First-principles data

crystal, space group, case, theory, remark, result
BaMg₂Sb₂, P-3m1, ε_biax = -1.6% in the (0001) plane, PBE+D3, -, energy difference ΔE with respect to the unstrained lattice 4.363 meV atom⁻¹; mean biaxial stress (tension positive) -1.385 GPa
rock-salt CaTe, -, ε_biax = -2% in the (111) plane, vdW-DF, -, energy difference ΔE with respect to the unstrained lattice 5.675 meV atom⁻¹; mean biaxial stress (tension positive) -1.402 GPa
AuGa2, Fm-3m, -1.5% biaxial strain in the (001) plane, PET-OMat-S (machine-learned potential), -, energy difference ΔE with respect to the unstrained lattice 1.527 meV atom⁻¹; mean biaxial stress (tension positive) -0.610 GPa
wurtzite GaN, P63mc, "-3% uniaxial strain along [0001], other dimensions held", Stillinger-Weber (force field), -, energy difference ΔE with respect to the unstrained lattice 12.09 meV atom⁻¹; tension-positive uniaxial stress -11.38 GPa
HfSiC₂, P-4m2, "+2% (001) biaxial strain, out-of-plane dimension fixed", DFT-PBE, -, energy difference ΔE with respect to the unstrained lattice 10.73 meV atom⁻¹; mean biaxial stress (tension positive) 6.791 GPa
zinc-blende AlAs, F-43m, +1% uniaxial strain along [001], PET-MAD-S 1.6 (machine-learned potential), -, energy difference ΔE with respect to the unstrained lattice 0.554 meV atom⁻¹; tension-positive uniaxial stress 0.753 GPa
hcp Mg, P63/mmc, -3% biaxial strain in the (0001) plane, DFT-PBEsol, doubtful, energy difference ΔE with respect to the unstrained lattice 6.316 meV atom⁻¹
GeSi₃, P-4m2, "+3.6% (110) biaxial strain, out-of-plane dimension fixed", GFN1-xTB (tight binding), -, energy difference ΔE with respect to the unstrained lattice 28.76 meV atom⁻¹; mean biaxial stress (tension positive) 5.006 GPa
B₂AsSb, R3m, ε_biax = +1.5% in the (11-20) plane, PET-MAD-S 1.6 (machine-learned potential), -, energy difference ΔE with respect to the unstrained lattice 6.229 meV atom⁻¹; mean biaxial stress (tension positive) 4.094 GPa
fcc Cu, -, ε_biax = +1.5% in the (001) plane, MEAM (force field), -, energy difference ΔE with respect to the unstrained lattice 1.898 meV atom⁻¹; mean biaxial stress (tension positive) 1.671 GPa
SiGe, P-6m2, +2.4% biaxial strain in the (0001) plane, Tersoff (force field), -, energy difference ΔE with respect to the unstrained lattice 14.70 meV atom⁻¹; mean biaxial stress (tension positive) 4.443 GPa
bcc W, -, ε_biax = +1% in the (111) plane, EAM (force field), -, energy difference ΔE with respect to the unstrained lattice 5.403 meV atom⁻¹; mean biaxial stress (tension positive) 5.595 GPa
Ga2AlNAs2, I-4m2, +1% biaxial strain in the (001) plane, DFT-PBE, -, energy difference ΔE with respect to the unstrained lattice 1.511 meV atom⁻¹; mean biaxial stress (tension positive) 1.299 GPa
wurtzite BP, -, ε_biax = +1.6% in the (11-20) plane, MACE-MPA-0+D3(BJ) (machine-learned potential), -, energy difference ΔE with respect to the unstrained lattice 6.274 meV atom⁻¹; mean biaxial stress (tension positive) 5.383 GPa
zinc-blende GaSb, F-43m, ε_biax = +1.5% in the (110) plane, DFT-PBE, -, energy difference ΔE with respect to the unstrained lattice 4.084 meV atom⁻¹; mean biaxial stress (tension positive) 1.426 GPa
wurtzite CdS, P63mc, +0.5% biaxial strain in the (0001) plane, Stillinger-Weber (force field), -, energy difference ΔE with respect to the unstrained lattice 0.535 meV atom⁻¹; mean biaxial stress (tension positive) 0.683 GPa
ScAlN2, P3m1, +2.4% biaxial strain in the (0001) plane, AM05, -, energy difference ΔE with respect to the unstrained lattice 6.885 meV atom⁻¹; mean biaxial stress (tension positive) 3.222 GPa
zinc-blende InP, F-43m, "+2% biaxial strain in the (110) plane, other dimensions held", DFT-PBEsol, -, energy difference ΔE with respect to the unstrained lattice 9.602 meV atom⁻¹; mean biaxial stress (tension positive) 2.900 GPa
Mg3NF3, Pm-3m, +2.4% biaxial strain in the (111) plane, DFT-PBEsol, -, energy difference ΔE with respect to the unstrained lattice 8.846 meV atom⁻¹; mean biaxial stress (tension positive) 5.777 GPa
NaNCO, R3m, ε_biax = +1% in the (11-20) plane, DFT-r2SCAN, -, energy difference ΔE with respect to the unstrained lattice 0.649 meV atom⁻¹; mean biaxial stress (tension positive) 0.806 GPa
AlBN₂, P-4m2, ε_biax = +1.5% in the (001) plane, PET-MAD-S 1.6 (machine-learned potential), -, energy difference ΔE with respect to the unstrained lattice 5.618 meV atom⁻¹; mean biaxial stress (tension positive) 7.287 GPa
B₂NP, P3m1, [11-20]–[1-100] shear strain: +1.8%, PET-OMAD-S (machine-learned potential), -, energy difference ΔE with respect to the unstrained lattice 1.341 meV atom⁻¹; σ_shear 2.661 GPa
ZnO, F-43m, ε_biax = +1.5% in the (001) plane, RPBE, -, energy difference ΔE with respect to the unstrained lattice 1.701 meV atom⁻¹; mean biaxial stress (tension positive) 1.429 GPa
cuprite Cu₂O, -, ε_biax = +1.5% in the (001) plane, DFT-PBEsol, -, energy difference ΔE with respect to the unstrained lattice 0.722 meV atom⁻¹; mean biaxial stress (tension positive) 0.650 GPa
antifluorite Na₂Se, -, +3% strain applied along the [001] axis, DFT-PBEsol, -, energy difference ΔE with respect to the unstrained lattice 2.673 meV atom⁻¹; tension-positive uniaxial stress 1.165 GPa
fcc Au, -, ε_biax = +1.5% in the (110) plane, DFT-PBEsol, doubtful, energy difference ΔE with respect to the unstrained lattice 3.712 meV atom⁻¹
zinc-blende ZnS, -, "+2% (001) biaxial strain, out-of-plane dimension fixed", DFT-PBE, -, energy difference ΔE with respect to the unstrained lattice 6.486 meV atom⁻¹; mean biaxial stress (tension positive) 2.847 GPa
MgZn2O3, I4/mmm, -0.75% uniaxial strain along [001], PET-OMat-S (machine-learned potential), -, energy difference ΔE with respect to the unstrained lattice 0.276 meV atom⁻¹; tension-positive uniaxial stress -1.131 GPa
3C-SiC, -, +4.5% strain applied along the [111] axis, CHGNet 0.3.0 (machine-learned potential), -, energy difference ΔE with respect to the unstrained lattice 15.07 meV atom⁻¹; tension-positive uniaxial stress 10.57 GPa
face-centered cubic Pt, -, "+2.4% (001) biaxial strain, out-of-plane dimension fixed", MACE-MPA-0 (machine-learned potential), -, energy difference ΔE with respect to the unstrained lattice 27.26 meV atom⁻¹; mean biaxial stress (tension positive) 10.96 GPa
Ge3Si, P-4m2, +1.5% biaxial strain in the (001) plane, GFN1-xTB (tight binding), -, energy difference ΔE with respect to the unstrained lattice 3.557 meV atom⁻¹; mean biaxial stress (tension positive) 1.577 GPa
Na₃OCl, Pm-3m, "+1.5% (001) biaxial strain, out-of-plane dimension fixed", PET-MAD-S 1.6 (machine-learned potential), -, energy difference ΔE with respect to the unstrained lattice 2.206 meV atom⁻¹; mean biaxial stress (tension positive) 1.282 GPa